Computed values

When thermal ALD of NiSi2 on Si-terminated NiSi2(111) using Ni(CO)4 and then SiH3N(CH3)2 (doses: 10 Pa for 2 s then 100 Pa for 10 s, with 5 s purges) is calculated with a mean-field microkinetic model on RPBE//rev-vdW-DF2 (worse than guessing on published processes) (remark: this model missed its lab check; growth from the precursor alone may be false; the model has no sink for the precursor's carbon, so any that stays limits growth; no growth of NiSi2; that may be false, as this functional puts deposition too far uphill), the net Ni growth per cycle (100 °C) is 0.00 atoms/nm², the net Si growth per cycle (100 °C) is 0.00 atoms/nm², the net Ni growth per cycle (200 °C) is 0.00 atoms/nm², the net Si growth per cycle (200 °C) is 0.00 atoms/nm², the net Ni growth per cycle (300 °C) is 0.00 atoms/nm² and the net Si growth per cycle (300 °C) is 0.00 atoms/nm².
When thermal ALD of NiSi on Ni/Si-terminated NiSi(111) from NiCl2, then SiH4, then H2 (doses: 10 Pa for 2 s then 100 Pa for 10 s then 100 Pa for 10 s, with 5 s purges) is calculated with a mean-field microkinetic model on rev-vdW-DF2 (worse than guessing on published processes) (remark: this model missed its lab check; growth from the precursor alone may be false; some by-products' volatility is assumed; by-products leave only because the model's crowding weakens their binding; self-limited growth; the amount may depend on the film's assumed reach; growth may be false, as a reactant would probably just condense), the net Ni growth per cycle (200 °C) is 9.0 atoms/nm² and the net Si growth per cycle (200 °C) is 7.0 atoms/nm².